Calculated properties

| formula | symmetry | method | result |
|---|---|---|---|
| InNbO₄ | P2/c, No. 13 | r2SCAN+rVV10 | heat of formation -2.56 eV/atom |
| CuAlTeSe | Cc | Boltzmann equation in r2SCAN | ratio of coherence conductivity κc to total lattice thermal conductivity κL at 300 K (BTE with the r2SCAN functional) 1.25 %; κL,max/κL,min at 300 K (r2SCAN, BTE) 1.23; minimum over directions of the lattice thermal conductivity κl at 300 K from r2SCAN Boltzmann transport 6.03 W/m-K; r2SCAN BTE mode-averaged phonon linewidth normalized by frequency at 300 K 1.54 %; directionally averaged lattice contribution to the thermal conductivity at 300 K (DFT, r2SCAN) 6.74 W/m-K |